Simulation summary

* LiV<sub>3</sub>O<sub>6</sub>(TeO<sub>3</sub>)<sub>2</sub> (#2): DFT (r2SCAN) E<sub>f</sub> -2.03 eV/atom